Computed values

Q: What does HSE give for delafossite CuYO2 [R-3m] (+1% strain applied along the [11-20] axis)?
A: The theoretical smallest direct gap is 4.000 eV.

Q: What does r²SCAN give for Ru2MoTi3 [Cmmm] (remark: without LO-TO splitting)?
A: The highest phonon wavenumber at q = 0 (without LO–TO splitting) is 282 cm-1.

Q: What does PET-OMat-S (machine-learned potential) give for Cu2NiCo [P4/mmm]?
A: The V/N is 11 Å3/atom.

Task: estimate the r2SCAN+rVV10 result for PdNiCo4Y6 [I4/mmm] (-1.2% strain applied along the [100] axis).
Answer: density of states within about 0.4 eV of the Fermi energy 0.453 states/eV per atom, spin polarization near EF 21.14 % and highest spin moment of any atom 1.358 Bohr magnetons

Task: estimate the r²SCAN result for Cu2BaGeS3Se [P1] ((100) plane strained biaxially by -1%).
Answer: longest S–X distance (X = first-shell neighbor) 2.564 Å and lattice strain perpendicular to the (100) planes 0.876 %

Task: estimate the GGA-PBEsol result for Sc2S2O6ClF [Pm].
Answer: V/N 16 Å3/atom

In experiments on unstrained NiPt2Fe (ferronickelplatinum, P4/mmm), a = 3.871, c = 3.635 Å and the density is 15.39 g/cm³ (calculated from X-ray cell).
Q: What does r²SCAN give for NiPt2Fe [P4/mmm] (-1.5% strain applied along the [001] axis)?
A: The cell parameter a is 3.876 Å, the unit-cell parameter c is 3.586 Å, the ρ is 15.56 g/cm3, the average distance from each atom to its closest neighbor is 2.640 Å, the smallest first-neighbour distance of nickel is 2.640 Å and the longest Ni–X distance (X = first-shell neighbor) is 2.740 Å.

Task: estimate the GGA-PBEsol result for ZnMg3RbPAs2 [Pmm2] (lattice fixed to that of CsMg3ZnPAs2) (remark: without LO-TO splitting).
Answer: highest phonon wavenumber at q = 0 (without LO–TO splitting) 319 cm-1

Q: What does GGA-PBEsol give for MoW2 [Cmmm]?
A: The intrinsic resistivity at 300 K is 6 μΩ-cm.

Task: estimate the r²SCAN result for CuBaBSe3 [C2/m] (remark: doubtful).
Answer: hole effective mass (harmonic mean over directions) 0.745 m0

Task: estimate the DFT-LDA result for Ga2ScYN4 [P4mm] (remark: doubtful: it includes the strain energy of another functional's geometry).
Answer: heat of formation -1.4 eV atom⁻¹

Q: What does PET-OMAD-S+D3(BJ) (machine-learned potential) give for InAlTe3 [P21/m] (on the lattice of BiAlTe3) (remark: without LO-TO splitting)?
A: The highest phonon wavenumber at q = 0 (without LO–TO splitting) is 367 cm-1.